First-principles data

- TiTaSi4 (F222), +2% biaxial strain parallel to (010): r2SCAN average DOS within approximately ±0.2 eV of the Fermi level 0.259 states/eV per atom, direction-averaged in-plane stress σip (positive for tension) 9.156 GPa
- GeGa2Sb2Se7 (P3m1): HSE06 computed electronic band gap 0.4 eV
- CuAu-I Ga0.5Al0.5As, ε_[100] = -3%, uniaxial: GFN1-xTB (tight binding) cell volume per atom 22 A^3/atom
- SiC (P3m1), -1.2% biaxial strain parallel to (10-10): PBEsol energy difference ΔE with respect to the unstrained lattice 5.416 meV/atom, direction-averaged in-plane stress σip (positive for tension) -6.859 GPa
- CaMg4Yb (P-6m2): PET-OMat-S (machine-learned potential) cell volume per atom 27 A^3/atom
- CrS2 (Fd-3m), treated as non-magnetic: PBEsol a-axis length 8.917 angstrom, theoretical density 4.352 g/cm3, mean nearest-neighbor separation 2.284 angstrom
- SnGe3O8 (Immm): PBEsol hole effective mass (harmonic mean over directions) 1.315 mₑ
- Ta2TiC3 (P-3m1): PBE a-axis length 3.141 angstrom, lattice constant c 7.663 angstrom, theoretical density 11.31 g/cm3, mean nearest-neighbor separation 2.212 angstrom, shortest Ti–neighbor distance in the first coordination shell 2.202 angstrom, first-shell Ti bond distance (max.) 2.202 angstrom
- Ti2TaMoSe8 (Pmm2), +1.2% biaxial strain parallel to (010): LDA average DOS within approximately ±0.4 eV of the Fermi level 0.547 states/eV per atom, energy difference ΔE with respect to the unstrained lattice 3.629 meV/atom, direction-averaged in-plane stress σip (positive for tension) 2.331 GPa
- MgAl2 (Fd-3m), +0.75% biaxial strain parallel to (001): PBEsol average DOS within approximately ±0.2 eV of the Fermi level 0.349 states/eV per atom, energy difference ΔE with respect to the unstrained lattice 0.426 meV/atom, direction-averaged in-plane stress σip (positive for tension) 0.657 GPa
- Hf2Ti3N5 (Immm): LDA (remark: doubtful: it includes the strain energy of another functional's geometry) formation enthalpy -2.2 eV per atom
- ordered Sc0.5In0.5N (P3m1): PBEsol C33 157.6 GPa, C44 48.31 GPa, ν_VRH 0.349, polycrystalline longitudinal sound velocity 6.181 km s⁻¹, transverse elastic wave velocity in the polycrystal 2.980 km s⁻¹, θD from the mean sound velocity 406.3 K